DFT results

orthorhombic Y<sub>2</sub>HfSi (Pbcm)
functional: r2SCAN
formation energy from the elements: -0.49 eV/atom

Ca3RuO5 (P21)
functional: r2SCAN
formation energy from the elements: -2.51 eV/atom